DFT results

Compound, System, Method, Result
gaseous HfH(OMe)3, -, PBE0-D3(BJ), "central-atom-to-ligand Hf-H distance 1.851 Å; central-atom-to-ligand Hf-O distance 1.904 Å; q(Hf) of the central atom, IAO 1.45 e; atoms-in-molecules (AIM) charge of the central Hf atom 2.54 e"
gaseous HfHCl2, name: dichlorohydridohafnium, ωB97X-D3(BJ), Hf–H distance 1.874 Å; distance from central Hf to ligand Cl 2.332 Å; Cl–Hf–Cl angle 126 deg; Cl-Hf-H bond angle 117 deg